Calculated properties

amorphous SiO₂ with a surface OH density of 4.1 nm⁻², C atom (in a molecule with no bond to the surface; bonded to O and W; one of 6 alike) of intact adsorbed W(CO)6, θ = 0.69 nm⁻² by r2SCAN on r2SCAN+rVV10 geometries (remark: one small patch, and a learned potential made the glass; the surface is metastable, as it has a lower form) → C Bader charge (ground state) 0.89 e, C Bader charge (core-hole state, incl. hole charge) 0.35 e, increase in the adsorbate's Bader electron population with the core hole (an overestimate of the charge transfer) 0.04, spread of the C 1s initial-state shifts across like atoms (highest minus lowest) 0.38 eV
bare (0001)-oriented ruthenium surface, C atom (in C2H5; bonded to 3 H and C; one of 2 alike) of the adsorbed product of the step ZnEt* → Zn* + Et* (earlier: ZnEt2 dissociates at its bond to Et), θ = 0.99 nm⁻² by r2SCAN on r2SCAN+rVV10 geometries (remark: the product may have lower forms) → C Bader charge (ground state) -0.01 e, C Bader charge (core-hole state, incl. hole charge) -1.07 e, increase in the adsorbate's Bader electron population with the core hole (an overestimate of the charge transfer) 0.64
hydroxylated monoclinic HfO2(-111), with 2.3 terminal OH and 2.3 bridging OH per nm², C atom (bonded to 2 H, C and S) of intact adsorbed EtSH, coverage 0.76 per nm² by r2SCAN on r2SCAN+rVV10 geometries → C Bader charge (ground state) -0.04 e, C Bader charge (core-hole state, incl. hole charge) -1.08 e, increase in the adsorbate's Bader electron population with the core hole (an overestimate of the charge transfer) 0.15
bare Si(100), with buckled dimers (p(2×2)), C atom (bonded to 3 H and C; C-C 1.51 Å) of intact adsorbed GaEt3, coverage 0.85 per nm² by r2SCAN on r2SCAN+rVV10 geometries (remark: at best metastable, as a reacted form is lower) → C Bader charge (ground state) 0.03 e, C Bader charge (core-hole state, incl. hole charge) -1.07 e, increase in the adsorbate's Bader electron population with the core hole (an overestimate of the charge transfer) 0.23
bare (110)-oriented molybdenum surface, C atom (bonded to H and 2 C, and to Mo of the surface; C-C 1.43 to 1.45 Å, C-surface Mo 2.53 Å; one of 3 alike) of intact adsorbed benzaldehyde, θ = 0.89 nm⁻² by r2SCAN on r2SCAN+rVV10 geometries → C Bader charge (ground state) -0.22 e, C Bader charge (core-hole state, incl. hole charge) -1.24 e, increase in the adsorbate's Bader electron population with the core hole (an overestimate of the charge transfer) 0.83, spread of the C 1s initial-state shifts across like atoms (highest minus lowest) 0.09 eV
bare α-Al2O3(0001), C atom (in CH3In; bonded to 3 H and In) of reacted InMe3 (split into CH3In (on O) and 2 × CH3 (on Al)), coverage 0.73 per nm² by r2SCAN on r2SCAN+rVV10 geometries (remark: other products may be lower) → C Bader charge (ground state) -0.36 e, C Bader charge (core-hole state, incl. hole charge) -1.20 e, increase in the adsorbate's Bader electron population with the core hole (an overestimate of the charge transfer) 0.21
TiN(111) with a complete O monolayer at the would-be N positions and 1/3 ML of H bound to O, C atom (bonded to 3 H and C; one of 3 alike) of intact adsorbed GaEt3, θ = 1.08 nm⁻² by r2SCAN on r2SCAN+rVV10 geometries (remark: an idealized termination; the hole is probably overscreened in this small cell) → C Bader charge (core-hole state, incl. hole charge) -1.08 e, increase in the adsorbate's Bader electron population with the core hole (an overestimate of the charge transfer) 0.21